Calculated properties

non-crystalline HfO2 with 6.7 surface OH groups per square nanometer, H2O adsorbed on a full inhibitor layer of octylphosphonic acid (bound by OctPO3H2 + OH* → PC8H17O3* + H* + H2O; 5.0 per nm²), 1.19 nm² supercell
functional: optB88-vdW//r2SCAN+rVV10
remark: r2SCAN+rVV10 missed its lab check on layers' densities and losses; one patch of a glass that a learned potential made
molecular adsorption energy (negative if bound): -0.27 eV